Calculated properties

compound, space group, system, method, remark, formation energy E_f [eV]
Zr3C2S, P63/mmc, "neutral C vacancy, 48-atom cell, from the pure elements", SOGGA, doubtful: it includes the strain energy of another functional's geometry, 2.31
SnCu4Sr2Ge3, P-4m2, "neutral copper vacancy (site 2 of 3), 30-atom cell, chemical potentials of the pure elements", PBEsol, -, 1.05
Pb6S5Te, C2/m, "neutral lead vacancy (site 1 of 2), 36-atom cell, chemical potentials of the pure elements", r2SCAN, -, 2.40
ZnLa3O, Imma, "neutral oxygen vacancy, 30-atom cell, chemical potentials of the pure elements", r2SCAN, -, 6.93
Mg3NiIn3Ge2, P31m, "neutral In vacancy, 27-atom cell, from the pure elements", PET-OMat-S (machine-learned potential), doubtful: it relaxed to a cell whose proportions differ from the given one's by over 8%, 0.69
ordered In0.4Ga0.6Sb, I-4m2, "neutral indium vacancy, 30-atom cell, chemical potentials of the pure elements", r2SCAN, -, 2.47
Al3CuCo3Ru, P4mm, "neutral aluminum vacancy (next to 9 Al, 1 Co and 4 Ru), 32-atom cell, chemical potentials of the pure elements", MACE-MPA-0 (machine-learned potential), -, 2.39
InGa7Se4S4, Pm, "neutral Se vacancy (site 2 of 4), 32-atom cell, from the pure elements", PET-OMat-S (machine-learned potential), doubtful: it includes the strain energy of another functional's geometry, 2.36